First-principles data

According to binary-encounter-Bethe (BEB) theory on G0W0 levels//ωB97X-D3(BJ), gaseous YCl2(NiPr2) (name: dichloro(diisopropylamido)yttrium) (remark: not checked against measurements) has a total ionisation cross section σ_ion for 70 eV electrons of 31.2 Å², a total ionisation cross section σ_ion for 100 eV electrons of 30.0 Å², a total ionisation cross section σ_ion for 200 eV electrons of 23.5 Å², a total ionisation cross section σ_ion for 500 eV electrons of 13.6 Å² and a total ionisation cross section σ_ion for 1000 eV electrons of 8.19 Å². At the binary-encounter-Bethe (BEB) theory on G0W0 levels//ωB97X-D3(BJ) level, gaseous EtC≡CEt (name: 3-hexyne) (remark: not checked against measurements) shows a total ionisation cross section σ_ion for 70 eV electrons of 16.1 Å², a total ionisation cross section σ_ion for 100 eV electrons of 15.6 Å², a total ionisation cross section σ_ion for 200 eV electrons of 12.2 Å², a total ionisation cross section σ_ion for 500 eV electrons of 7.10 Å² and a total ionisation cross section σ_ion for 1000 eV electrons of 4.28 Å². According to binary-encounter-Bethe (BEB) theory on G0W0 levels//ωB97X-D3(BJ), gaseous SeCl3 (name: selenium trichloride) (remark: not checked against measurements) has a total ionisation cross section σ_ion for 70 eV electrons of 14.6 Å², a total ionisation cross section σ_ion for 100 eV electrons of 13.8 Å², a total ionisation cross section σ_ion for 200 eV electrons of 10.5 Å², a total ionisation cross section σ_ion for 500 eV electrons of 5.91 Å² and a total ionisation cross section σ_ion for 1000 eV electrons of 3.52 Å². At the binary-encounter-Bethe (BEB) theory on G0W0 levels//ωB97X-D3(BJ) level, gaseous CoCl2(AsH3) (name: (arsine)dichlorocobalt) (remark: not checked against measurements) shows a total ionisation cross section σ_ion for 70 eV electrons of 14.6 Å², a total ionisation cross section σ_ion for 100 eV electrons of 14.4 Å², a total ionisation cross section σ_ion for 200 eV electrons of 11.7 Å², a total ionisation cross section σ_ion for 500 eV electrons of 7.14 Å² and a total ionisation cross section σ_ion for 1000 eV electrons of 4.40 Å². According to binary-encounter-Bethe (BEB) theory on G0W0 levels//ωB97X-D3(BJ), gaseous Ga(tBu)3 (name: tris(tert-butyl)gallium) (remark: not checked against measurements) has a total ionisation cross section σ_ion for 70 eV electrons of 39.7 Å², a total ionisation cross section σ_ion for 100 eV electrons of 38.3 Å², a total ionisation cross section σ_ion for 200 eV electrons of 30.2 Å², a total ionisation cross section σ_ion for 500 eV electrons of 17.8 Å² and a total ionisation cross section σ_ion for 1000 eV electrons of 10.8 Å². At the binary-encounter-Bethe (BEB) theory on G0W0 levels//ωB97X-D3(BJ) level, gaseous SiClI2 (name: chlorodiiodosilyl radical) (remark: not checked against measurements) shows a total ionisation cross section σ_ion for 70 eV electrons of 17.4 Å², a total ionisation cross section σ_ion for 100 eV electrons of 15.9 Å², a total ionisation cross section σ_ion for 200 eV electrons of 11.6 Å², a total ionisation cross section σ_ion for 500 eV electrons of 6.34 Å² and a total ionisation cross section σ_ion for 1000 eV electrons of 3.73 Å². According to binary-encounter-Bethe (BEB) theory on Hartree-Fock orbitals with an ωB97M-V threshold, gaseous TeCl(NHtBu) (name: (tert-butylamido)chlorotellurium) (remark: not checked against measurements) has a total ionisation cross section σ_ion for 70 eV electrons of 20.4 Å², a total ionisation cross section σ_ion for 100 eV electrons of 19.6 Å², a total ionisation cross section σ_ion for 200 eV electrons of 15.2 Å², a total ionisation cross section σ_ion for 500 eV electrons of 8.79 Å² and a total ionisation cross section σ_ion for 1000 eV electrons of 5.29 Å². According to binary-encounter-Bethe (BEB) theory on Hartree-Fock orbitals with an ωB97M-V threshold, gaseous SbCl3(NHMe2) (name: trichloro(dimethylamine)antimony) (remark: not checked against measurements) has a total ionisation cross section σ_ion for 70 eV electrons of 21.0 Å², a total ionisation cross section σ_ion for 100 eV electrons of 20.2 Å², a total ionisation cross section σ_ion for 200 eV electrons of 15.7 Å², a total ionisation cross section σ_ion for 500 eV electrons of 9.03 Å² and a total ionisation cross section σ_ion for 1000 eV electrons of 5.43 Å². According to binary-encounter-Bethe (BEB) theory on G0W0 levels//ωB97X-D3(BJ), gaseous PdO (name: palladium monoxide) (remark: not checked against measurements) has a total ionisation cross section σ_ion for 70 eV electrons of 8.49 Å², a total ionisation cross section σ_ion for 100 eV electrons of 8.49 Å², a total ionisation cross section σ_ion for 200 eV electrons of 7.17 Å², a total ionisation cross section σ_ion for 500 eV electrons of 4.46 Å² and a total ionisation cross section σ_ion for 1000 eV electrons of 2.77 Å². At the binary-encounter-Bethe (BEB) theory on G0W0 levels//ωB97X-D3(BJ) level, gaseous GeMeI (name: iodo(methyl)germanium) (remark: not checked against measurements) shows a total ionisation cross section σ_ion for 70 eV electrons of 12.9 Å², a total ionisation cross section σ_ion for 100 eV electrons of 11.8 Å², a total ionisation cross section σ_ion for 200 eV electrons of 8.57 Å², a total ionisation cross section σ_ion for 500 eV electrons of 4.70 Å² and a total ionisation cross section σ_ion for 1000 eV electrons of 2.77 Å². At the binary-encounter-Bethe (BEB) theory on G0W0 levels//ωB97X-D3(BJ) level, gaseous PdCpF (name: (cyclopentadienyl)fluoropalladium) (remark: not checked against measurements; a ground state's spin is unsure) shows a total ionisation cross section σ_ion for 70 eV electrons of 18.5 Å², a total ionisation cross section σ_ion for 100 eV electrons of 18.4 Å², a total ionisation cross section σ_ion for 200 eV electrons of 15.3 Å², a total ionisation cross section σ_ion for 500 eV electrons of 9.31 Å² and a total ionisation cross section σ_ion for 1000 eV electrons of 5.73 Å². At the binary-encounter-Bethe (BEB) theory on G0W0 levels//ωB97X-D3(BJ) level, gaseous Ge(allyl)Me3 (name: (allyl)trimethylgermane) (remark: not checked against measurements) shows a total ionisation cross section σ_ion for 70 eV electrons of 21.8 Å², a total ionisation cross section σ_ion for 100 eV electrons of 20.8 Å², a total ionisation cross section σ_ion for 200 eV electrons of 16.1 Å², a total ionisation cross section σ_ion for 500 eV electrons of 9.22 Å² and a total ionisation cross section σ_ion for 1000 eV electrons of 5.53 Å². According to binary-encounter-Bethe (BEB) theory on G0W0 levels//ωB97X-D3(BJ), gaseous Ni(CO)2(PF3) (name: dicarbonyl(trifluorophosphine)nickel) (remark: not checked against measurements) has a total ionisation cross section σ_ion for 70 eV electrons of 15.1 Å², a total ionisation cross section σ_ion for 100 eV electrons of 16.0 Å², a total ionisation cross section σ_ion for 200 eV electrons of 14.6 Å², a total ionisation cross section σ_ion for 500 eV electrons of 9.80 Å² and a total ionisation cross section σ_ion for 1000 eV electrons of 6.30 Å². At the binary-encounter-Bethe (BEB) theory on G0W0 levels//ωB97X-D3(BJ) level, gaseous WF2Cl3 (name: trichlorodifluorotungsten) (remark: not checked against measurements) shows a total ionisation cross section σ_ion for 70 eV electrons of 16.4 Å², a total ionisation cross section σ_ion for 100 eV electrons of 16.2 Å², a total ionisation cross section σ_ion for 200 eV electrons of 13.2 Å², a total ionisation cross section σ_ion for 500 eV electrons of 7.93 Å² and a total ionisation cross section σ_ion for 1000 eV electrons of 4.86 Å². At the binary-encounter-Bethe (BEB) theory on G0W0 levels//ωB97X-D3(BJ) level, gaseous GaMe2(SH) (name: dimethyl(sulfanyl)gallium) (remark: not checked against measurements) shows a total ionisation cross section σ_ion for 70 eV electrons of 13.9 Å², a total ionisation cross section σ_ion for 100 eV electrons of 13.3 Å², a total ionisation cross section σ_ion for 200 eV electrons of 10.5 Å², a total ionisation cross section σ_ion for 500 eV electrons of 6.27 Å² and a total ionisation cross section σ_ion for 1000 eV electrons of 3.87 Å². According to binary-encounter-Bethe (BEB) theory on G0W0 levels//ωB97X-D3(BJ), gaseous La(vinyl)Cl2 (name: dichloro(vinyl)lanthanum) (remark: not checked against measurements) has a total ionisation cross section σ_ion for 70 eV electrons of 18.0 Å², a total ionisation cross section σ_ion for 100 eV electrons of 17.1 Å², a total ionisation cross section σ_ion for 200 eV electrons of 13.1 Å², a total ionisation cross section σ_ion for 500 eV electrons of 7.47 Å² and a total ionisation cross section σ_ion for 1000 eV electrons of 4.47 Å². At the binary-encounter-Bethe (BEB) theory on G0W0 levels//ωB97X-D3(BJ) level, gaseous ZrCp2Me2 (name: bis(cyclopentadienyl)dimethylzirconium) (remark: not checked against measurements) shows a total ionisation cross section σ_ion for 70 eV electrons of 36.7 Å², a total ionisation cross section σ_ion for 100 eV electrons of 35.2 Å², a total ionisation cross section σ_ion for 200 eV electrons of 27.5 Å², a total ionisation cross section σ_ion for 500 eV electrons of 15.9 Å² and a total ionisation cross section σ_ion for 1000 eV electrons of 9.58 Å². According to binary-encounter-Bethe (BEB) theory on G0W0 levels//ωB97X-D3(BJ), gaseous MoF3(NH2) (name: amidotrifluoromolybdenum) (remark: not checked against measurements) has a total ionisation cross section σ_ion for 70 eV electrons of 10.6 Å², a total ionisation cross section σ_ion for 100 eV electrons of 11.0 Å², a total ionisation cross section σ_ion for 200 eV electrons of 9.71 Å², a total ionisation cross section σ_ion for 500 eV electrons of 6.21 Å² and a total ionisation cross section σ_ion for 1000 eV electrons of 3.90 Å². According to binary-encounter-Bethe (BEB) theory on G0W0 levels//ωB97X-D3(BJ), gaseous Os(OH)4 (name: tetrahydroxoosmium) (remark: not checked against measurements; a ground state's spin is unsure) has a total ionisation cross section σ_ion for 70 eV electrons of 14.0 Å², a total ionisation cross section σ_ion for 100 eV electrons of 14.1 Å², a total ionisation cross section σ_ion for 200 eV electrons of 11.9 Å², a total ionisation cross section σ_ion for 500 eV electrons of 7.35 Å² and a total ionisation cross section σ_ion for 1000 eV electrons of 4.55 Å². At the binary-encounter-Bethe (BEB) theory on G0W0 levels//ωB97X-D3(BJ) level, gaseous S(NH2)2 (name: diamidosulfur) (remark: not checked against measurements) shows a total ionisation cross section σ_ion for 70 eV electrons of 9.56 Å², a total ionisation cross section σ_ion for 100 eV electrons of 9.22 Å², a total ionisation cross section σ_ion for 200 eV electrons of 7.24 Å², a total ionisation cross section σ_ion for 500 eV electrons of 4.21 Å² and a total ionisation cross section σ_ion for 1000 eV electrons of 2.54 Å². According to binary-encounter-Bethe (BEB) theory on G0W0 levels//ωB97X-D3(BJ), gaseous MoCl (name: molybdenum monochloride) (remark: not checked against measurements) has a total ionisation cross section σ_ion for 70 eV electrons of 10.6 Å², a total ionisation cross section σ_ion for 100 eV electrons of 9.98 Å², a total ionisation cross section σ_ion for 200 eV electrons of 7.65 Å², a total ionisation cross section σ_ion for 500 eV electrons of 4.39 Å² and a total ionisation cross section σ_ion for 1000 eV electrons of 2.63 Å². At the binary-encounter-Bethe (BEB) theory on G0W0 levels//ωB97X-D3(BJ) level, gaseous MgMe(OH) (name: hydroxo(methyl)magnesium) (remark: not checked against measurements) shows a total ionisation cross section σ_ion for 70 eV electrons of 8.43 Å², a total ionisation cross section σ_ion for 100 eV electrons of 8.09 Å², a total ionisation cross section σ_ion for 200 eV electrons of 6.33 Å², a total ionisation cross section σ_ion for 500 eV electrons of 3.68 Å² and a total ionisation cross section σ_ion for 1000 eV electrons of 2.22 Å². At the binary-encounter-Bethe (BEB) theory on Hartree-Fock orbitals with an ωB97M-V threshold level, gaseous Y(iPr)Cl2 (name: dichloro(isopropyl)yttrium) (remark: not checked against measurements) shows a total ionisation cross section σ_ion for 70 eV electrons of 18.5 Å², a total ionisation cross section σ_ion for 100 eV electrons of 17.8 Å², a total ionisation cross section σ_ion for 200 eV electrons of 13.9 Å², a total ionisation cross section σ_ion for 500 eV electrons of 8.03 Å² and a total ionisation cross section σ_ion for 1000 eV electrons of 4.84 Å². At the binary-encounter-Bethe (BEB) theory on G0W0 levels//ωB97X-D3(BJ) level, gaseous HfCpBr3 (name: tribromo(cyclopentadienyl)hafnium) (remark: not checked against measurements) shows a total ionisation cross section σ_ion for 70 eV electrons of 28.5 Å², a total ionisation cross section σ_ion for 100 eV electrons of 27.0 Å², a total ionisation cross section σ_ion for 200 eV electrons of 20.6 Å², a total ionisation cross section σ_ion for 500 eV electrons of 11.8 Å² and a total ionisation cross section σ_ion for 1000 eV electrons of 7.05 Å². According to binary-encounter-Bethe (BEB) theory on G0W0 levels//ωB97X-D3(BJ), gaseous SiF(OMe)2 (name: fluorodimethoxosilicon) (remark: not checked against measurements) has a total ionisation cross section σ_ion for 70 eV electrons of 12.9 Å², a total ionisation cross section σ_ion for 100 eV electrons of 13.0 Å², a total ionisation cross section σ_ion for 200 eV electrons of 10.8 Å², a total ionisation cross section σ_ion for 500 eV electrons of 6.62 Å² and a total ionisation cross section σ_ion for 1000 eV electrons of 4.08 Å². At the binary-encounter-Bethe (BEB) theory on G0W0 levels//ωB97X-D3(BJ) level, gaseous RuCl (name: ruthenium monochloride) (remark: not checked against measurements) shows a total ionisation cross section σ_ion for 70 eV electrons of 11.0 Å², a total ionisation cross section σ_ion for 100 eV electrons of 10.6 Å², a total ionisation cross section σ_ion for 200 eV electrons of 8.30 Å², a total ionisation cross section σ_ion for 500 eV electrons of 4.85 Å² and a total ionisation cross section σ_ion for 1000 eV electrons of 2.94 Å². At the binary-encounter-Bethe (BEB) theory on G0W0 levels//ωB97X-D3(BJ) level, gaseous Ir(OAc)2 (name: bis(acetato)iridium) (remark: not checked against measurements) shows a total ionisation cross section σ_ion for 70 eV electrons of 22.7 Å², a total ionisation cross section σ_ion for 100 eV electrons of 22.7 Å², a total ionisation cross section σ_ion for 200 eV electrons of 18.8 Å², a total ionisation cross section σ_ion for 500 eV electrons of 11.4 Å² and a total ionisation cross section σ_ion for 1000 eV electrons of 7.02 Å². According to binary-encounter-Bethe (BEB) theory on G0W0 levels//ωB97X-D3(BJ), gaseous AsCl2(NiPr2) (name: dichloro(diisopropylamino)arsine) (remark: not checked against measurements) has a total ionisation cross section σ_ion for 70 eV electrons of 30.5 Å², a total ionisation cross section σ_ion for 100 eV electrons of 29.3 Å², a total ionisation cross section σ_ion for 200 eV electrons of 22.8 Å², a total ionisation cross section σ_ion for 500 eV electrons of 13.1 Å² and a total ionisation cross section σ_ion for 1000 eV electrons of 7.89 Å². At the binary-encounter-Bethe (BEB) theory on G0W0 levels//ωB97X-D3(BJ) level, gaseous MnEt(CO)5 (name: pentacarbonyl(ethyl)manganese) (remark: not checked against measurements) shows a total ionisation cross section σ_ion for 70 eV electrons of 24.5 Å², a total ionisation cross section σ_ion for 100 eV electrons of 24.9 Å², a total ionisation cross section σ_ion for 200 eV electrons of 21.2 Å², a total ionisation cross section σ_ion for 500 eV electrons of 13.2 Å² and a total ionisation cross section σ_ion for 1000 eV electrons of 8.21 Å². According to binary-encounter-Bethe (BEB) theory on G0W0 levels//ωB97X-D3(BJ), gaseous Y(SiH3)Cl2 (name: dichloro(silyl)yttrium) (remark: not checked against measurements) has a total ionisation cross section σ_ion for 70 eV electrons of 16.5 Å², a total ionisation cross section σ_ion for 100 eV electrons of 15.4 Å², a total ionisation cross section σ_ion for 200 eV electrons of 11.6 Å², a total ionisation cross section σ_ion for 500 eV electrons of 6.52 Å² and a total ionisation cross section σ_ion for 1000 eV electrons of 3.89 Å². According to binary-encounter-Bethe (BEB) theory on G0W0 levels//ωB97X-D3(BJ), gaseous Ru(OAc)2 (name: bis(acetato)ruthenium) (remark: not checked against measurements) has a total ionisation cross section σ_ion for 70 eV electrons of 21.8 Å², a total ionisation cross section σ_ion for 100 eV electrons of 21.9 Å², a total ionisation cross section σ_ion for 200 eV electrons of 18.3 Å², a total ionisation cross section σ_ion for 500 eV electrons of 11.2 Å² and a total ionisation cross section σ_ion for 1000 eV electrons of 6.90 Å². At the binary-encounter-Bethe (BEB) theory on G0W0 levels//ωB97X-D3(BJ) level, gaseous GeCl2(NMe2) (name: dichloro(dimethylamido)germanium) (remark: not checked against measurements) shows a total ionisation cross section σ_ion for 70 eV electrons of 18.7 Å², a total ionisation cross section σ_ion for 100 eV electrons of 17.9 Å², a total ionisation cross section σ_ion for 200 eV electrons of 13.8 Å², a total ionisation cross section σ_ion for 500 eV electrons of 7.92 Å² and a total ionisation cross section σ_ion for 1000 eV electrons of 4.75 Å².